Computed values

| formula | system | functional | out-of-plane translational kinetic energy of the OH group at time 7.28 fs [eV] | out-of-plane translational kinetic energy of the OH group at time 15.85 fs [eV] | out-of-plane translational kinetic energy of the OH group at time 26.35 fs [eV] | out-of-plane translational kinetic energy of the OH group at time 39.85 fs [eV] | out-of-plane translational kinetic energy of the OH group at time 57.85 fs [eV] | out-of-plane translational kinetic energy of the OH group at time 78.85 fs [eV] |
|---|---|---|---|---|---|---|---|---|
| GaN(10-10), with one OH on each top Ga and one H on each top N | recoil ejection of OH from the surface, kick along the outward normal to the group OH as a whole, which has 1 O-Ga bond to the surface and whose O lies 0.48 Å below the highest atom, 0.99 nm² cell at 0 K, one trajectory after a recoil of 5.243 eV | r2SCAN molecular dynamics | 4.00 | 2.45 | 1.43 | 0.89 | 0.57 | 0.42 |